Calculated properties

When triclinic C7H7N5O2S (#2) (at 3 GPa) is calculated with r2SCAN+D3(BJ), the longest center-to-vertex distance in the H coordination polyhedron is 1.082 Å and the change in cell volume is -13.09 %.
When tetragonal Ba2AsH (#129) is calculated with TASK, the calculated VBM–CBM gap is 1.77 eV.
We ran r2SCAN on tetragonal NbRu2Ni (#123) ((100)-plane biaxial strain: -2.4%) and found that its DOS within ~0.2 eV of EF is 0.776 states/eV per atom, its average electron speed at the Fermi level is 4.526 10⁵ m/s, its strain energy per atom is 22.73 meV per atom and its average of the two in-plane principal stresses (tension taken as positive) is -11.20 GPa.
We ran r2SCAN on tetragonal Mg3NbAu4 (#123) and found that its single-crystal elastic constant C33 is 135.1 GPa, its single-crystal elastic constant C44 is 73.62 GPa, its VRH Poisson's ratio is 0.325, its polycrystalline longitudinal elastic wave velocity vl is 3.869 km s⁻¹, its vt (polycrystal) is 1.972 km s⁻¹ and its Debye temperature ΘD from the average sound velocity is 253.9 K.